{"formula": "trigonal GaAl₂AsSb₂", "sg": "P3m1", "xc": "PBE", "ΔH_f [eV/atom]": -0.24}
{"formula": "trigonal CdSn₂SSe₂", "sg": "P3m1", "xc": "PBEsol", "ΔH_f [eV/atom]": -0.45}